Calculated properties

r2SCAN predicts that Zr2MnFeRu4 intermetallic (space group No. 139) has an average DOS within approximately ±0.2 eV of the Fermi level of 0.577 states/eV per atom, a spin polarization around the Fermi energy of 61.68 % and a max. atomic spin moment ms of 3.767 μB.
r2SCAN+SOC predicts that SrZrPt2Zn2 (space group P-3m1) has an average DOS within approximately ±0.2 eV of the Fermi level of 0.653 states/eV per atom.
PBEsol+SOC gives Sc2IrGa (space group Fm-3m) an average DOS within approximately ±0.2 eV of the Fermi level of 0.459 states/eV per atom.
mBEEF predicts that La2Rh3Au (space group R-3m) has an average DOS within approximately ±0.2 eV of the Fermi level of 0.652 states/eV per atom.